formula  space group  system  functional  remark  result
TaNbO$_5$(0 1 0) surface  P2$_1$/m  t$_{film}$ = 9.6 Å  MACE-MPA-0 (machine-learned potential)  -  E$_{surf}$ 0.70 J/m²
HfSn$_2$Se$_6$  C2/m  -  PBE+D3(BJ)  -  formation enthalpy -0.65 eV atom⁻¹
NaSrP(10$\bar{1}$0) surface  P$\bar{6}$2m  t$_{film}$ = 13.3 Å  DFT-PBEsol  -  EA 2.13 eV
orthorhombic NiGe  Pnma  (001) surface, 5.8 Å film  DFT-PBEsol  doubtful: it includes the strain energy of another functional's geometry  E$_{surf}$ 1.52 J/m²
Ge3Sn3N8  C2  -  DFT-r2SCAN  -  CBM effective mass 0.15 m0
Rb$_2$Pd$_3$Se$_4$  Fddd  -  B3LYP  -  calculated largest gap near E$_F$ 2.232 eV; calculated energy gap between occupied and unoccupied states 2.232 eV
ZrNiSi$_2$  Pmn2$_1$  -  SevenNet-0 (machine-learned potential)  -  mean atomic volume 14.4 Å³/atom
In$_2$PSb  P$\bar{4}$m2  neutral P$_{In}$ (next to 4 P), 32-atom cell, μ$_i$ = μ$_i$(pure element)  WC  doubtful: it includes the strain energy of another functional's geometry  ΔE$_f$ 1.90 eV
W3GeSi5  Fmm2  (010) surface, 13.7 Å film  optB86b-vdW  -  D(E) averaged from about 0.2 eV below to about 0.2 eV above E$_F$ 0.473 states/eV per atom
Ge$_5$STe$_4$  Cm  neutral Va$_{Te}$ (site 3 of 4), 30-atom cell, μ$_i$ = μ$_i$(pure element)  rev-vdW-DF2  doubtful: it includes the strain energy of another functional's geometry  ΔE$_f$ 2.48 eV
PbSnSTe  R3m  Ga$_{Pb}$, 25% Ga doping  DFT (LDA)  doubtful  net μ$_{spin}$ per cell 0.111 μ_B; highest spin moment of any atom 0.035 μ_B
triiron aluminide (Fe$_3$Al)  Fm$\bar{3}$m  Zn$_{Al}$, 1 out of 8  DFT-PBE  -  D(E) averaged from about 0.4 eV below to about 0.4 eV above E$_F$ 0.974 states/eV per atom; degree of spin polarisation around E$_F$ -25.62 %; net μ$_{spin}$ per cell 46.08 μ_B; highest spin moment of any atom 2.268 μ_B